bilayer of α-In2Se3-type In2S3 (fourfold side down) on α-In2Se3-type In2S3 (fourfold side up) midway between AcBbA BcCaB and AcBbA CaAbC stacking, out-of-plane pressure of 2 GPa, stacking labeled bottom to top, anions in uppercase by HSE06-D3(BJ) on r²SCAN+rVV10 geometries (remark: not checked against measurements; a layer's own planes slip at some shifts, so it may keep its form only by symmetry; sensitive to the layer spacing, which this method didn't relax) -> energy (enthalpy) relative to AcBbA BcCaB stacking 49.25 meV per unit cell